Computed values

CaMn2As2 (space group I4/mmm) by r2SCAN meta-GGA -> magnetic moment 0.00 μB/atom
CoPt9Sn2 (space group P4/mmm, #123) by r2SCAN meta-GGA -> magnetic moment 0.00 μB/atom